Calculated properties

m-HfO2, Si_Hf–Ti_Hf, charge -1, spin 1/2, about C1 symmetry, nucleus: O with 1 Ti at 2.01 Å and 2 Hf at 2.06 to 2.10 Å, 2.01 Å from the atom with the most spin by PBEsol on HSE06 geometries -> isotropic ¹⁷O hyperfine constant A_iso 5.01 MHz, ¹⁷O anisotropic hfi parameter (A∥ − a)/2 -2.13 MHz, ¹⁷O quadrupolar coupling constant CQ -1.10 MHz, Voronoi spin population of the atom 0.011 electrons